Calculations on NbTiSr2O6 (P4/mmm) with GGA-PBEsol yield a V/N of 12.4 A^3/atom.
Calculations on SnGe2Si5 (Cm) with GGA-PBE yield a V/N of 23.0 A^3/atom.
Calculations on ZrTiO4 (I41/a) with SevenNet-0 (machine-learned potential) yield a V/N of 11.0 A^3/atom.
With r²SCAN, we obtain for Bi4O4TeSe (Cmmm) a V/N of 19.6 A^3/atom.